{"formula": "decomposition of surface-bound SiCl to Cl* and Si* on Si-terminated Mo₃Si (110)", "xc": "harmonic transition-state theory on rev-vdW-DF2", "remark": "this method missed its lab check on barriers", "log10 k_f(200 °C) in s⁻¹": 10.0, "log10 k_f(300 °C) in s⁻¹": 10.4, "log10 k_f(400 °C) in s⁻¹": 10.7, "common logarithm of the rate constant of the back reaction in s⁻¹ per site, at 300 °C and unit coverages": 9.2}
{"formula": "polar dissociation of an isolated AlF₂(NH₂) molecule to AlF(NH₂)⁺ and F⁻ by electron impact", "xc": "r2SCAN-D4//ωB97X-D3(BJ)", "remark": "not checked against measurements", "minimum energy thermochemically required for the reaction at 0 K [eV]": 11.08}
{"formula": "amorphous SiO2 with 4.1 OH per nm²", "case": "reaction C3H9Si* + H2O → C3H10OSi + H* at a full inhibitor layer of (dimethylamino)trimethylsilane (bound by SiMe3(NMe2) + H* → SiC3H9* + C2H7N; 2.8 per nm²), 1.45 nm² cell", "xc": "optB88-vdW//r2SCAN+rVV10", "remark": "r2SCAN+rVV10 missed its lab check on layers' densities and losses; one patch of a glass that a learned potential made; the slab has a lower form", "activation barrier relative to the adsorbed state [eV]": 1.71, "transition-state energy referenced to the reactants at infinite separation [eV]": 1.14, "adsorbed-product state energy with respect to the isolated reactants [eV]": -0.18, "overall reaction energy, separated reactants to separated products [eV]": 0.51, "ΔE_des (gaseous product) [eV]": 0.69}
{"formula": "amorphous HfO₂ surface with 6.7 OH groups per nm² on which MoF₆ has dissociated into adsorbed MoF₅ and F (one O atom moves from the surface to Mo as the product relaxes)", "case": "H2 adsorbed, cell footprint 1.19 nm²", "xc": "transition-state theory on rev-vdW-DF2//r2SCAN+rVV10", "remark": "not checked against measurements; one patch of a glass that a learned potential made; the precursor's own reaction is doubtful", "log10 k_des (k_des in s⁻¹) for desorption of the intact molecule at 450 °C": 13.1}
{"formula": "CH3Cl adsorbed on Ni-terminated δ-Ni2Si(100) (axes b < a < c)", "xc": "rev-vdW-DF2", "adsorption zero-point energy difference, adsorbed minus free state [eV]": 0.03, "net atoms-in-molecules (AIM) charge of the adsorbate [e]": 0.04, "adsorbate-induced work function change, one adsorbate per 1.05 nm² [eV]": -0.66, "harmonic ν_max of the adsorbate [cm-1]": 3086}
{"formula": "gas-phase dissociation SnMe2Br2 → SnMeBr2 + CH3", "xc": "PBE0-D3(BJ)//ωB97X-D3(BJ)", "remark": "not checked against measurements", "D_0 [eV]": 2.75}
{"formula": "amorphous mixed oxide of indium, gallium and zinc in the atomic proportions 2:1:1", "case": "O atom (neighbours Ga at 1.86 Å (which has 4 O), Ga at 1.93 Å (5 O), In at 2.20 Å (4 O); 3.37 Å from the defect) at an O vacancy (charge +1; the missing O was bonded to 2 In and 1 Ga; nearest metals In at 2.0 Å, In at 2.1 Å, Ga at 2.8 Å, Zn at 3.7 Å and Ga at 3.8 Å)", "xc": "HSE06 on r2SCAN geometries", "remark": "not checked against measurements; a learned potential made the glass; this form is never the stable one in HSE06", "one-third of the trace of the ¹⁷O hyperfine tensor [MHz]": -43.1, "¹⁷O HFC tensor principal value of least magnitude [MHz]": -33.2, "intermediate-magnitude principal value of the ¹⁷O hyperfine tensor [MHz]": -33.4, "¹⁷O hyperfine principal value (largest in magnitude) [MHz]": -62.7}
{"formula": "ZrO₂:Ti (Pca2₁, Ti on 6.25% of cation sites)", "case": "(111) thin film, 0% epitaxial strain, one Zr₃₀Ti₂O₆₄ SQS supercell, lowest unconstrained path found for ferroelectric switching of 32 f.u.", "xc": "PBEsol", "remark": "not checked against measurements", "transition-state energy for polarization switching, relative to the initial polar state [meV per formula unit]": 31.6}
{"formula": "otherwise clean Si(001)-2×1, with one P atom in the nearest like top site that isn't bonded to the site", "case": "reaction SiH2* → SiH* + H* (decomposition of an adsorbed fragment; the group's H moves to a surface Si atom that is bonded to its site) bridging neighbouring atoms of two dimers in one row (Si and Si), 2.36 nm² cell", "xc": "rev-vdW-DF2//r2SCAN+rVV10", "remark": "r2SCAN+rVV10 missed its lab check on barriers", "reaction barrier [eV]": 0.88}
{"formula": "gas-phase dissociative electron attachment e⁻ + B(allyl)Me2 → B(allyl)Me⁻ + CH3", "xc": "CCSD(T)//ωB97X-D3(BJ)", "remark": "not checked against measurements", "minimum energy thermochemically required for the reaction at 0 K [eV]": 2.54}
{"formula": "4-atom Cu cluster adsorbed on H-passivated Si(100)-2×1, one H bonded to every dimer atom", "case": "lowest-energy structure found, unreacted with the surface", "xc": "rev-vdW-DF2", "remark": "the same calculation in r2SCAN+rVV10 missed its lab check; an atom lies within the surface; includes the cost of raising sunken adatoms to the surface; rests on an intact structure that is metastable against reacting with the surface; a cluster changed between flat and heaped in this method; the flat form isn't level", "energy gain per atom on clustering of isolated adatoms (positive if clustering is favorable) [eV]": 0.59, "ΔE for detaching one adatom to infinite separation on the surface [eV]": 1.04}
{"formula": "bare amorphous InGaZnO4", "case": "surface Ga atom (bonded to 3 O, and to C of the adsorbate; 1.2 Å below the adsorbate-free surface's top heavy atom) beside reacted CF2 (split into CF (on Ga and O) and F (on Ga and Zn)), coverage 0.86 per nm²", "xc": "HSE06 ΔSCF on r2SCAN+rVV10 geometries", "remark": "its lab check passed, but had no case like this; one small patch, and a learned potential made the glass; other products may be lower", "Ga 2p3/2 core-level shift with respect to the substrate line [eV]": 1.07}
{"formula": "wurtzite AlN", "sg": "P63mc", "case": "Be on Al's site next to a vacancy of Al, net spin 1 μB at charge +1 and 0 μB at charge 0, in a metastable form at charge 0", "xc": "HISS", "remark": "the same atoms are lower as another defect; such barriers missed their lab check, and real ones can be far lower", "Marcus-theory energy barrier to hole capture, initial charge 0 [eV]": 0.36}
{"formula": "amorphous Al2O3 with 7.2 OH per nm²", "case": "reaction O-H* + MoO2Cl2 → O-MoO2Cl* + HCl at a full inhibitor layer of aniline (bound by aniline + OH* → C6H6N* + H2O; 4.5 per nm²), 1.11 nm² cell, gas at 10 Pa", "xc": "transition-state theory on HSE06-D3(BJ)//r2SCAN+rVV10", "remark": "not checked against measurements; an unconfirmed saddle; one patch of a glass that a learned potential made; the slab has a lower form; with estimated vibrations", "log10 of the net turnover frequency in s⁻¹ at 250 °C, neglecting competing reactions": -18.1, "log10 of the net turnover frequency in s⁻¹ at 400 °C, neglecting competing reactions": -14.1, "log10 of the net turnover frequency in s⁻¹ at 550 °C, neglecting competing reactions": -11.5}
{"formula": "single Cu atom on freestanding pristine monolayer 1T-ZrS₂", "case": "at the energy maximum along the penetration reaction coordinate", "xc": "r2SCAN+rVV10", "d_⊥ from the sheet mid-plane [Å]": 0.35, "net Bader charge of Cu [e]": 0.31, "r_min(Cu–S) [Å]": 2.13, "r_min(Cu–Zr) [Å]": 2.49, "energy required to deform the sheet [eV]": 2.41}
{"formula": "single gas-phase pair of neutral C and Bi atoms", "case": "lowest state found, V(r)/(Z_1Z_2e²/4πε_0r)", "xc": "scalar-relativistic r2SCAN", "remark": "not checked against measurements; lacks spin-orbit coupling, which matters here", "Coulomb screening function at an internuclear distance of 1.4 Å": 0.00149, "Coulomb screening function at an internuclear distance of 1.5 Å": 0.000621, "Coulomb screening function at an internuclear distance of 1.6 Å": 1.34e-05, "Coulomb screening function at an internuclear distance of 1.8 Å": -0.000637, "Coulomb screening function at an internuclear distance of 2 Å": -0.000831}
{"formula": "reaction Ru(hfac)2(CO)2* + H* → Ru(hfac)(CO)2* + Hhfac* on Ru(0001)", "case": "Hhfac: hexafluoroacetylacetone (enol), hfac: hexafluoroacetylacetonate", "xc": "harmonic transition-state theory on r2SCAN+rVV10//rev-vdW-DF2", "remark": "the same calculation in rev-vdW-DF2 missed its lab check on barriers; only an estimate, as no saddle converged", "log10 k_fwd (s⁻¹ per site, unit coverages) at 200 °C": -6.6, "log10 k_fwd (s⁻¹ per site, unit coverages) at 300 °C": -2.7, "log10 k_fwd (s⁻¹ per site, unit coverages) at 400 °C": 0.1, "common logarithm of the rate constant of the back reaction in s⁻¹ per site, at 300 °C and unit coverages": -13.0}
{"formula": "clean Pt(111)", "case": "reaction MoOF4 → MoOF3* + F*, cell footprint 1.07 nm²", "xc": "rev-vdW-DF2//r2SCAN+rVV10", "remark": "r2SCAN+rVV10 missed its lab check on barriers; its electronic state is in doubt", "activation barrier relative to the adsorbed state [eV]": 0.92, "transition-state energy referenced to the reactants at infinite separation [eV]": 0.54}
{"formula": "Rh2 Si1 (110) surface", "sg": "Pnma, #62", "case": "outer planes as cut: Rh/Rh/Rh/Si at depths of 0.0/0.2/0.6/0.8 Å, axes: 5.5 × 3.9 × 7.4 Å", "xc": "optB88-vdW//rev-vdW-DF2", "remark": "not checked against measurements", "work function [eV]": 4.9}
{"formula": "Sc adatom on a free-standing GaS monolayer containing a single top-layer S vacancy", "xc": "RPBE on r2SCAN+rVV10 geometries", "remark": "the same calculation in r2SCAN+rVV10 missed its lab check", "binding strength at the deepest site, measured from the isolated atom (positive if bound) [eV]": 3.71, "energy at the penetration transition state, referenced to the free atom [eV]": -1.52, "energy at the most stable site relative to an adatom on the pristine sheet [eV]": -2.91, "relative energy of the pass-through transition state (zero: adatom on pristine sheet) [eV]": -0.73}
{"formula": "bilayer of WSSe (Se-W-S from the bottom) on MoSSe (Se-Mo-S from the bottom) sliding from AbA BcB to AbA CaC stacking", "case": "atomic planes listed from the bottom, A/B/C for anions, layers strained to share one in-plane unit cell", "xc": "rev-vdW-DF2", "remark": "not checked against measurements; sensitive to the choice of valence shells", "E_b per unit area between layers stacked AbA CaC [meV Å⁻²]": 23.15, "sliding barrier E_b from the AbA CaC state [meV per unit cell]": 21.15, "energy barrier per unit area for sliding out of AbA CaC stacking [meV Å⁻²]": 2.340, "sliding barrier (out of AbA BcB stacking) [meV per unit cell]": 12.17, "max. interlayer shear stress (initial stacking AbA CaC) [MPa]": 597}
{"formula": "Ba1 Ir1 P1", "sg": "P2₁3, #198", "case": "r2SCAN-optimized geometry", "xc": "r2SCAN+SOC + Boltzmann transport with a constant mean free path", "remark": "not checked against measurements", "three-axis average of the transverse orbital MR at a field-mean free path product of 100 T nm [%]": 1.4, "three-axis average of the transverse orbital MR at a field-mean free path product of 1000 T nm [%]": 49, "orbital Δρ_∥/ρ_0 averaged over three axes at Bℓ = 100 T·nm [%]": 0.50, "orbital Δρ_∥/ρ_0 averaged over three axes at Bℓ = 1000 T·nm [%]": 9.3}
{"formula": "interstitial H near the interface of Al2O3 on As-terminated In0.5Ga0.5As(001)", "case": "9.2 Å into the In0.5Ga0.5As from interface 1, the upper As-terminated (001) face of In0.5Ga0.5As against Al2O3, bonded to 1 As + 1 In at charge +1, bonded to 1 Ga at charge -1", "xc": "r2SCAN", "remark": "one site in one model; its depth differs with its charge; the same calculation in HSE06 missed its lab check", "effective correlation energy U_eff at charge state 0 [eV]": -0.59}
{"formula": "clean Cu(111)", "case": "As atom (bonded to 3 Cl, and to Cu of the surface) of intact adsorbed AsCl3, surface concentration Γ = 1.14 nm⁻²", "xc": "RPBE ΔSCF on r2SCAN+rVV10 geometries", "remark": "its lab check passed, but had no case like this; its calibration, in a metal, may not carry over; at best metastable, as a reacted form is lower", "binding energy of the As 3d5/2 photoemission line (zero at the Fermi level, calibrated using one measured line) [eV]": 43.06}